formula, system, functional, remark, result
hydrogenated amorphous SiCN with 39 atomic percent hydrogen (simulated as Si36N22C28H54), "reaction Si-C + HBr → Si-Br + H-C of one molecule with one Si-C bond, at one 1.87 Å bond picked for a low product, with the attacked Si bonded to 1 H, 1 N and 2 C, and the leaving C to 4 Si at angles of 104°, 108° and 129° to the bond", transition-state theory on r2SCAN+rVV10, not checked against measurements; the glass is a bond-switching model; the highest of 2 saddles; no tunnelling or back reaction, "common logarithm of the preexponential factor A in s⁻¹ (T = 900 °C, zero-point contribution included) 11.9"
"organosilicate glass (SiCOH) in porous form (methyl:Si = 2:3, cell formula Si27C18O45H54)", "reaction Si-CH3 + H2O → Si-OH + CH4 of one molecule with one Si-CH3 bond, at one 1.83 Å bond picked for a low transition state, with the attacked Si bonded to 3 O and 1 C, and the leaving C to 3 H and 1 Si at angles of 110°, 110° and 112° to the bond", transition-state theory on r2SCAN+rVV10, not checked against measurements; the glass is a bond-switching model; no tunnelling or back reaction, "common logarithm of the preexponential factor A in s⁻¹ (T = 25 °C, zero-point contribution included) 12.6; decadic logarithm of the rate coefficient in s⁻¹ for a molecule in the site neighbouring the bond at 400 °C -3.3; reaction rate per bond at 400 °C in equilibrium with a gas reservoir at 1 bar (log10 of the value in s⁻¹) -7.0; common logarithm of the preexponential factor A in s⁻¹ (T = 400 °C, zero-point contribution included) 11.4; decadic logarithm of the rate coefficient in s⁻¹ for a molecule in the site neighbouring the bond at 900 °C 2.6; reaction rate per bond at 900 °C in equilibrium with a gas reservoir at 1 bar (log10 of the value in s⁻¹) -1.8"